- SnGe in F4̄3m, cubic, (110) surface, H-capped slab of thickness 4.4 Å: GGA-PBE nucleus-to-nucleus film thickness excluding hydrogen atoms 2.129 Å, minimum interatomic distance excluding H atoms 2.640 Å
- Al₂B₂P₃N in Pm, monoclinic: GGA-PBEsol atomic volume 13.5 Å3/atom